First-principles data

With PBE0-D3(BJ) on r²SCAN+rVV10 geometries, we obtain for the reaction Si-N + HCl → Si-Cl + H-N of one molecule with one Si-N bond in glassy Si2N2O (single site selected for low E_TS, d(Si–N) = 1.72 Å, attacked Si bonded to 1 O + 3 N, leaving N to 3 Si, ∠Si–N–Si = 87° and 122° from this bond) (remark: not checked against measurements; a learned potential made the glass) an initial-state energy (molecule next to the bond) referenced to the free gas and the bare glass of 0.19 eV. With PBE0-D3(BJ) on r²SCAN+rVV10 geometries, we obtain for the reaction Si-CH3 + CH3OH → Si-OCH3 + CH4 of one molecule with one Si-CH3 bond in amorphous Si40C44H60 (SiC:H, [H] = 42 at.%) (at one 1.89 Å Si–C bond chosen for a low-energy product, with the attacked Si bonded to 4 C and the leaving C bonded to 3 H and 1 Si at 104°, 109° and 122° to the bond) (remark: not checked against measurements; the glass is a bond-switching model) an initial-state energy (molecule next to the bond) referenced to the free gas and the bare glass of -0.28 eV. Calculations on the reaction Si-O + HF → Si-F + H-O of one molecule with one Si-O bond in glassy Na2Si2O5 (representative scissile bond of 1.67 Å, attacked Si center 4-fold coordinated by O, departing O 2-fold by Si with a bond angle of 128°) with r²SCAN+rVV10 (remark: not checked against measurements; a learned potential made the glass; other bonds change too; the search is unsure in glasses with a metal) yield an initial-state energy (molecule next to the bond) referenced to the free gas and the bare glass of -1.08 eV. With PBE0-D3(BJ) on r²SCAN+rVV10 geometries, we obtain for the reaction Si-O + CH3OH → Si-OCH3 + H-O of one molecule with one Si-O bond in amorphous Si28B6P4O75 (BPSG, 3 B : 2 P : 14 Si) (attack at Si in 4-fold O coordination, leaving O attached to 1 P and 1 Si with a bond angle of 123°, at one 1.66 Å bond selected for a low-energy TS) (remark: not checked against measurements; the glass is a bond-switching model; other bonds change too; includes a lasting rearrangement of the glass) an initial-state energy (molecule next to the bond) referenced to the free gas and the bare glass of -0.54 eV. With rev-vdW-DF2 on r²SCAN+rVV10 geometries, we obtain for the reaction C-C + HBr → C-Br + H-C of one molecule with one C-C bond in amorphous C96H54 (a-C:H, [H] = 36 at.%) (at one 1.58 Å bond picked for a low transition state, with the attacked C bonded to 4 C, and the leaving C to 1 H and 2 C at angles of 110° and 125° to the bond) (remark: not checked against measurements; the glass is a bond-switching model; the molecule is no longer intact at the start) an initial-state energy (molecule next to the bond) referenced to the free gas and the bare glass of -1.47 eV. With rev-vdW-DF2 on r²SCAN+rVV10 geometries, we obtain for the reaction Si-O + NH3 → Si-NH2 + H-O of one molecule with one Si-O bond in glassy La2Si2O7 (at one 1.63 Å bond between the attacked Si (bonded to 4 O) and the leaving O (bonded to 1 Si and 2 La, at 100° and 130° to the bond), selected for its low transition state) (remark: not checked against measurements; a learned potential made the glass; other bonds change too; the search is unsure in glasses with a metal; includes a lasting rearrangement of the glass) an initial-state energy (molecule next to the bond) referenced to the free gas and the bare glass of -0.39 eV. With r²SCAN on r²SCAN+rVV10 geometries, we obtain for the reaction Ge-Ge + H2O → Ge-OH + H-Ge of one molecule with one Ge-Ge bond in glassy GeSe (for a typical Ge–Ge bond of 2.5 Å, with 2 Se and 2 Ge neighbors on the attacked atom and 2 Se and 2 Ge on the leaving atom, whose other bonds make angles of 92°, 99° and 144° with this bond) (remark: not checked against measurements; a learned potential made the glass) an initial-state energy (molecule next to the bond) referenced to the free gas and the bare glass of -0.33 eV. Calculations on the reaction Si-O + H2 → Si-H + H-O of one molecule with one Si-O bond in SiO2 (amorphous, densified) (site selected for a low-lying product state, Si–O distance 1.65 Å, first shell of 4 O for the attacked Si and 2 Si for the leaving O, Si–O–Si = 124°) with r²SCAN+rVV10 (remark: not checked against measurements; the glass is a bond-switching model) yield an initial-state energy (molecule next to the bond) referenced to the free gas and the bare glass of 0.18 eV.